DFT results

clean monoclinic HfO2(001) surface, F atom (bonded to Si) of intact adsorbed SiF4, 0.95 nm⁻² coverage / PBEsol ΔSCF on r²SCAN+rVV10 geometries (remark: its lab check passed, but had no case like this; the surface is metastable, as it has a lower form; at best metastable, as a reacted form is lower; a bond of the surface opens) / EB(F 1s) (adsorbate-free surface E_vac = 0, calibrated to one experimental line) 692.74 eV
F-terminated Si(100)-(2×1) (one F per dimer atom), surface F atom (bonded to Si, and to Al of the adsorbate; level with the adsorbate-free surface's top heavy atom) beside intact adsorbed AlEt3, 0.85 nm⁻² coverage / HSE06 ΔSCF on r²SCAN+rVV10 geometries (remark: its lab check passed, but had no case like this; at best metastable, as a reacted form is lower) / EB(F 1s) (adsorbate-free surface E_vac = 0, calibrated to one experimental line) 692.36 eV